Calculated properties

Compound & Case & Theory & Remark & Result \\
\hline
isolated neutral P–Hf atom pair & different orbitals for different spins, lowest state found & scalar-relativistic ωB97M-V & unlike r2SCAN's & excess of α over β electrons at an interatomic distance of 1.2 Å 1 \\
isolated neutral Zn–Rh atom pair & different orbitals for different spins, lowest state found & scalar-relativistic ωB97M-V & unlike r2SCAN's & excess of α over β electrons at an interatomic distance of 0.35 Å 1; excess of α over β electrons at an interatomic distance of 0.45 Å 1 \\
isolated neutral Kr–Cd atom pair & different orbitals for different spins, lowest state found & scalar-relativistic CCSD(T) & unlike r2SCAN's & excess of α over β electrons at an interatomic distance of 0.45 Å 2; excess of α over β electrons at an interatomic distance of 0.6 Å 0.00; excess of α over β electrons at an interatomic distance of 0.7 Å 0.00 \\
an isolated pair of neutral C and In atoms & lowest electronic state found, spin-unrestricted & scalar-relativistic r2SCAN & - & excess of α over β electrons at an interatomic distance of 0.45 Å 1; excess of α over β electrons at an interatomic distance of 0.5 Å 1; excess of α over β electrons at an interatomic distance of 0.6 Å 1; excess of α over β electrons at an interatomic distance of 0.7 Å 1; excess of α over β electrons at an interatomic distance of 0.8 Å 1; excess of α over β electrons at an interatomic distance of 0.9 Å 1 \\